Ge-site Sb in La₂Ni₄GeP₃ (space group P4̄m2, no. 115) (substituted fraction x = 1/4) was studied in DFT-HSE06, where its density of electronic states g(E) within roughly 0.4 eV on either side of the Fermi level equals 0.379 states/eV per atom.
Fe-site Ni in FeCoAl₂ (space group I4₁/amd, no. 141) (with 12.5% nickel) was studied in DFT (LDA) (remark: doubtful: the run may have ended in a false, metastable or unconverged electronic or spin state), where its density of electronic states g(E) within roughly 0.4 eV on either side of the Fermi level equals 0.836 states/eV per atom, its M_tot per cell equals 0.000 μB and its largest local magnetic moment (spin contribution) equals 0.000 μB.
Re substituting for W (site 3 of 3) in W5Al2C3 (space group R-3m) (1 in 20) was studied in rev-vdW-DF2 (remark: doubtful: the cells may differ in a second way, such as a distortion that only some of them made, so their differences needn't come from the stated change), where its density of electronic states g(E) within roughly 0.4 eV on either side of the Fermi level equals 0.586 states/eV per atom.
A neutral native Au interstitial in AuCu₂GaTe₄ (space group I4̄2m, no. 121) (supercell size: 32 atoms) was studied in DFT-r2SCAN, where its density of electronic states g(E) within roughly 0.4 eV on either side of the Fermi level equals 0.464 states/eV per atom.
A neutral missing Al atom (site 3 of 3) in Sr₂CaAl₉ (space group R3̄m, no. 166) (supercell size: 48 atoms) was studied in DFT-PBEsol, where its density of electronic states g(E) within roughly 0.4 eV on either side of the Fermi level equals 0.418 states/eV per atom.
Within DFT-r2SCAN, Co₇Pd₂Ni₅ (space group P3m1, no. 156) is found to have a density of electronic states g(E) within roughly 0.4 eV on either side of the Fermi level of 0.988 states/eV per atom, an electron spin polarization in an energy window around EF of -70.06 % and a largest local magnetic moment (spin contribution) of 1.989 μB.
Within DFT-r2SCAN, Pd4GaAl3 (space group R3) is found to have a density of electronic states g(E) within roughly 0.4 eV on either side of the Fermi level of 0.261 states/eV per atom.
Within N12, Ag-site Cu in Ca₃Pd₂Ag (space group P4/mmm, no. 123) (substituted fraction x = 1/4) is found to have a density of electronic states g(E) within roughly 0.4 eV on either side of the Fermi level of 0.423 states/eV per atom.
Cd-site In in YbCdGe (space group P31m, no. 157) (substituted fraction x = 1/9) was studied in DFT-PBEsol (remark: doubtful: two programs disagree under PBEsol), where its density of electronic states g(E) within roughly 0.4 eV on either side of the Fermi level equals 2.640 states/eV per atom.
Pd-site In (11-fold site) in Ca₂Pd₆Ga (space group C2/m, no. 12) (substituted fraction x = 1/24) was studied in r2SCAN+SOC, where its density of electronic states g(E) within roughly 0.4 eV on either side of the Fermi level equals 0.326 states/eV per atom.
Ru-site Ag in YRu₂Ga₂C (space group P4/mmm, no. 123) (substituted fraction x = 1/8) was studied in DFT-r2SCAN, where its density of electronic states g(E) within roughly 0.4 eV on either side of the Fermi level equals 0.439 states/eV per atom.
Within BEEF-vdW, Ge-site Ga in Cu₅Ge (space group R32, no. 155) (substituted fraction x = 1/4) is found to have a density of electronic states g(E) within roughly 0.4 eV on either side of the Fermi level of 0.286 states/eV per atom.
A neutral Ir interstitial in Ca3Ir2Ga (space group R-3c) (24-atom cell) was studied in HISS, where its density of electronic states g(E) within roughly 0.4 eV on either side of the Fermi level equals 0.345 states/eV per atom.
Within DFT (LDA), In-site Sn in Y₄InS₂ (space group P2₁/m, no. 11) (substituted fraction x = 1/4) is found to have a density of electronic states g(E) within roughly 0.4 eV on either side of the Fermi level of 0.649 states/eV per atom.
Ti₄WC₄N (space group R3̄m, no. 166) was studied in SG4, where its density of electronic states g(E) within roughly 0.4 eV on either side of the Fermi level equals 0.322 states/eV per atom.
Within DFT-HSE06, Ta substituting for Zr in Zr2Ni2GeSb (space group Fdd2) (1 in 8) is found to have a density of electronic states g(E) within roughly 0.4 eV on either side of the Fermi level of 0.342 states/eV per atom.